Q: What does PBEsol on HSE06 geometries give for a defect pair of Ge on the Al site and a vacancy on the N sublattice (Ge_Al–V_N) in wurtzite aluminum nitride (charge -3, spin 1/2, about Cs symmetry, nucleus: N with 3 Al at 1.79 to 1.81 Å, 2.72 Å from the atom with the most spin, mean of 2 alike)?
A: The isotropic ¹⁴N hfcc is 19.6 MHz, the dipolar hyperfine coupling T of ¹⁴N (A∥ = A_iso + 2T) is 4.71 MHz, the ¹⁴N nuclear quadrupole coupling constant is 0.23 MHz and the integrated spin magnetization in the atom's Voronoi volume is 0.101 electrons.

Task: estimate the PBEsol on HSE06 geometries result for a defect pair of Li on the Ga site and a H interstitial defect (Li_Ga–H_i) in wurtzite gallium nitride (P63mc, No. 186) (charge +1, spin 1, about Cs symmetry, nucleus: N with 4 Ga at 1.94 to 1.96 Å, 3.0 Å from the atom with the most spin, mean of 2 alike).
Answer: isotropic ¹⁴N hfcc 1.05 MHz, dipolar hyperfine coupling T of ¹⁴N (A∥ = A_iso + 2T) 1.49 MHz, ¹⁴N nuclear quadrupole coupling constant 0.22 MHz and integrated spin magnetization in the atom's Voronoi volume 0.062 electrons